Simulation summary

Compound & Symmetry & Theory & Result \\
\hline
MnFe7N2 & I4/mmm & r2SCAN & density 7.072 g/cm³; mean distance to the nearest neighbour 2.057 Å; lattice constant a 5.341 Å; lattice constant c 7.801 Å; mean distance from Mn to its 2 nearest neighbours 1.962 Å; mean distance from Fe to its 2 nearest neighbours 2.119 Å \\
rhombohedral ZnMg₃Ge₂O₈ & R-3m, rhombohedral & PBEsol & shear modulus (Hill average) 91.30 GPa; Young's modulus (Hill average) 232.7 GPa; highest zone-centre vibration of the computed cell 741.4 cm⁻¹; energy of mixing from Mg2GeO4 and Zn2GeO4 in the Fd-3m structure -4.029 meV/atom; Poisson's ratio (Hill average) 0.275; longitudinal speed of sound in a polycrystal 7.818 km/s \\